Formula & Space group & System & Functional & Energy relative to the unstrained structure [meV atom⁻¹] & Uniaxial stress (+ tensile, − compressive) [GPa] \\
\hline
Pb$_4$Te$_3$Se & Pm-3m, No. 221 & uniaxial strain ∥ [110]: +2%, transverse dimensions constant & DFT-LDA & 3.327 & 1.712 \\